Simulation summary

Within PBEsol ΔSCF on r2SCAN+rVV10 geometries, a surface Ti atom (bonded to 5 N, and to N of the adsorbate; 0.1 Å below the adsorbate-free surface's top heavy atom) beside intact adsorbed trimethyl(pyrrolidino)silane on bare TiN(100) surface (adsorbed at an areal density of 0.86/nm²) (remark: its lab check passed, but had no case like this) is found to have a titanium 2p3/2 core-electron binding energy shift (ΔCEBE) from the same level in the substrate of 0.15 eV.
A surface Ti atom (bonded to 6 Si, and to O and N of the adsorbate; 0.1 Å above the adsorbate-free surface's top heavy atom) beside intact adsorbed NO on bare TiSi2 (001) substrate (C54 phase) (adsorbed at an areal density of 0.64/nm²) was studied in RPBE ΔSCF on r2SCAN+rVV10 geometries (remark: its lab check passed, but had no case like this; the thin slab distorts; the surface is metastable, as it has a lower form; at best metastable, as a reacted form is lower), where its titanium 2p3/2 core-electron binding energy shift (ΔCEBE) from the same level in the substrate equals 0.79 eV.